## Al2Li3 [R-3m, rhombohedral], after r2SCAN structural relaxation
PBEsol + Boltzmann transport with a constant mean free path results
remark: the same calculation in r2SCAN missed its lab check
ordinary Hall coefficient R_0 at 295 K in a weak field parallel to a (negative for electron-like carriers): 2.40 ×10⁻¹⁰ m³/C
initial slope dρ_H/dB of the ordinary Hall resistivity at 295 K for B ∥ c (negative if electron-like): 6.50 ×10⁻¹⁰ m³/C
ordinary R_H at 295 K (low-field limit, directional average, negative if electron-like): 3.76 ×10⁻¹⁰ m³/C

## barium (Ba) [Im-3m, cubic]
r2SCAN + Boltzmann transport with electron-phonon scattering results
remark: this method missed its lab check on Hall coefficients for a constant mean free path; the structure isn't fully relaxed
initial slope dρ_H/dB of the ordinary Hall resistivity at 295 K (negative if electron-like): 12.9 ×10⁻¹⁰ m³/C
295 K carrier Hall mobility (phonon scattering only): 53 cm²/Vs

## NaCl-type zirconium monophosphide, after r2SCAN structural relaxation
r2SCAN + Boltzmann transport with a constant mean free path results
remark: this method missed its lab check
initial slope dρ_H/dB of the ordinary Hall resistivity at 295 K (negative if electron-like): -1.85 ×10⁻¹⁰ m³/C

## Rh2CsAs2 [I4/mmm, tetragonal], after r2SCAN structural relaxation
LAK + Boltzmann transport with a constant mean free path results
remark: the same calculation in r2SCAN missed its lab check; so anisotropic that a polycrystal's value can lie far from the mean
ordinary Hall coefficient R_0 at 295 K in a weak field parallel to a (negative for electron-like carriers): -8.22 ×10⁻¹⁰ m³/C
initial slope dρ_H/dB of the ordinary Hall resistivity at 295 K for B ∥ c (negative if electron-like): -9.02 ×10⁻¹⁰ m³/C
ordinary R_H at 295 K (low-field limit, directional average, negative if electron-like): -8.49 ×10⁻¹⁰ m³/C

## FeSi-type GaPt, after r2SCAN structural relaxation
r2SCAN + Boltzmann transport with a constant relaxation time results
remark: this method missed its lab check on Hall coefficients for a constant mean free path
initial slope dρ_H/dB of the ordinary Hall resistivity at 295 K (negative if electron-like): 7.50 ×10⁻¹⁰ m³/C

## HfBeSi [P63/mmc], r2SCAN structure
PBEsol + Boltzmann transport with a constant mean free path results
remark: the same calculation in r2SCAN missed its lab check; a component's sign depends on the scattering that is assumed
ordinary Hall coefficient R_0 at 295 K in a weak field parallel to a (negative for electron-like carriers): -1.27 ×10⁻¹⁰ m³/C
initial slope dρ_H/dB of the ordinary Hall resistivity at 295 K for B ∥ c (negative if electron-like): -18.3 ×10⁻¹⁰ m³/C
ordinary R_H at 295 K (low-field limit, directional average, negative if electron-like): -6.93 ×10⁻¹⁰ m³/C

## cubic antiperovskite AlLa3N, after r2SCAN structural relaxation
r2SCAN + Boltzmann transport with a constant relaxation time results
remark: this method missed its lab check on Hall coefficients for a constant mean free path; without dispersion, so weakly bound layers or chains may lie too far apart
initial slope dρ_H/dB of the ordinary Hall resistivity at 295 K (negative if electron-like): -2.40 ×10⁻¹⁰ m³/C

## α-yttrium dicarbide
RPBE + Boltzmann transport with electron-phonon scattering results
remark: the same calculation in r2SCAN missed its lab check on Hall coefficients for a constant mean free path
ordinary Hall coefficient R_0 at 295 K in a weak field parallel to a (negative for electron-like carriers): -2.41 ×10⁻¹⁰ m³/C
initial slope dρ_H/dB of the ordinary Hall resistivity at 295 K for B ∥ c (negative if electron-like): -2.35 ×10⁻¹⁰ m³/C
ordinary R_H at 295 K (low-field limit, directional average, negative if electron-like): -2.39 ×10⁻¹⁰ m³/C
295 K Hall mobility calculated from directional means (phonon scattering only): 14 cm²/Vs

## NaTl [Cmcm], r2SCAN structure, axes c < b < a
HSE06 + Boltzmann transport with a constant mean free path results
remark: the same calculation in r2SCAN missed its lab check; a component's sign depends on the scattering that is assumed; so anisotropic that a polycrystal's value can lie far from the mean
ordinary Hall coefficient R_0 at 295 K in a weak field parallel to a (negative for electron-like carriers): 1.11 ×10⁻¹⁰ m³/C
normal Hall coefficient at 295 K (low field along b, negative for n-type conduction): -5.73 ×10⁻¹⁰ m³/C
initial slope dρ_H/dB of the ordinary Hall resistivity at 295 K for B ∥ c (negative if electron-like): 1.06 ×10⁻¹⁰ m³/C
ordinary R_H at 295 K (low-field limit, directional average, negative if electron-like): -1.18 ×10⁻¹⁰ m³/C

## Cu9Mg2La [P63/mmc, hexagonal], after r2SCAN structural relaxation
r2SCAN + spin-orbit coupling + Boltzmann transport with a constant mean free path results
remark: the same calculation in r2SCAN missed its lab check
ordinary Hall coefficient R_0 at 295 K in a weak field parallel to a (negative for electron-like carriers): 3.65 ×10⁻¹⁰ m³/C
initial slope dρ_H/dB of the ordinary Hall resistivity at 295 K for B ∥ c (negative if electron-like): -2.97 ×10⁻¹⁰ m³/C
ordinary R_H at 295 K (low-field limit, directional average, negative if electron-like): 1.45 ×10⁻¹⁰ m³/C

## IrSrGe3 [I4mm, tetragonal], after r2SCAN structural relaxation
LAK + Boltzmann transport with a constant mean free path results
remark: the same calculation in r2SCAN missed its lab check; the mean Hall coefficient's sign depends on the scattering that is assumed
ordinary Hall coefficient R_0 at 295 K in a weak field parallel to a (negative for electron-like carriers): -1.29 ×10⁻¹⁰ m³/C
initial slope dρ_H/dB of the ordinary Hall resistivity at 295 K for B ∥ c (negative if electron-like): 1.86 ×10⁻¹⁰ m³/C
ordinary R_H at 295 K (low-field limit, directional average, negative if electron-like): -0.236 ×10⁻¹⁰ m³/C

## nickel monophosphide (NiP) [Pbca, orthorhombic], DFT-r2SCAN optimised structure, a_0 < c_0 < b_0
LAK + Boltzmann transport with a constant relaxation time results
remark: the same calculation in r2SCAN missed its lab check on Hall coefficients for a constant mean free path; the mean Hall coefficient's sign depends on the scattering that is assumed
ordinary Hall coefficient R_0 at 295 K in a weak field parallel to a (negative for electron-like carriers): 7.61 ×10⁻¹⁰ m³/C
normal Hall coefficient at 295 K (low field along b, negative for n-type conduction): -0.315 ×10⁻¹⁰ m³/C
initial slope dρ_H/dB of the ordinary Hall resistivity at 295 K for B ∥ c (negative if electron-like): -12.8 ×10⁻¹⁰ m³/C
ordinary R_H at 295 K (low-field limit, directional average, negative if electron-like): -1.83 ×10⁻¹⁰ m³/C

## alpha-Be17Ti2, after r2SCAN structural relaxation
LAK + Boltzmann transport with a constant mean free path results
remark: the same calculation in r2SCAN missed its lab check
ordinary Hall coefficient R_0 at 295 K in a weak field parallel to a (negative for electron-like carriers): 3.75 ×10⁻¹⁰ m³/C
initial slope dρ_H/dB of the ordinary Hall resistivity at 295 K for B ∥ c (negative if electron-like): 1.94 ×10⁻¹⁰ m³/C
ordinary R_H at 295 K (low-field limit, directional average, negative if electron-like): 3.15 ×10⁻¹⁰ m³/C

## Hf2PdSb3 [P-4m2], r2SCAN structure
r2SCAN + Boltzmann transport with a constant relaxation time results
remark: this method missed its lab check on Hall coefficients for a constant mean free path; so anisotropic that a polycrystal's value can lie far from the mean
ordinary Hall coefficient R_0 at 295 K in a weak field parallel to a (negative for electron-like carriers): 5.96 ×10⁻¹⁰ m³/C
initial slope dρ_H/dB of the ordinary Hall resistivity at 295 K for B ∥ c (negative if electron-like): -1.05 ×10⁻¹⁰ m³/C
ordinary R_H at 295 K (low-field limit, directional average, negative if electron-like): 3.63 ×10⁻¹⁰ m³/C

## skutterudite rhodium triphosphide, after r2SCAN structural relaxation
r2SCAN + spin-orbit coupling + Boltzmann transport with a constant mean free path results
remark: the same calculation in r2SCAN missed its lab check; its Fermi surface is small, so slight doping could change this greatly; the mean Hall coefficient's sign depends on the scattering that is assumed
initial slope dρ_H/dB of the ordinary Hall resistivity at 295 K (negative if electron-like): -72.3 ×10⁻¹⁰ m³/C

## L12 Pd3Y [Pm-3m, cubic], after r2SCAN structural relaxation
HSE06 + Boltzmann transport with a constant relaxation time results
remark: the same calculation in r2SCAN missed its lab check on Hall coefficients for a constant mean free path
initial slope dρ_H/dB of the ordinary Hall resistivity at 295 K (negative if electron-like): 0.795 ×10⁻¹⁰ m³/C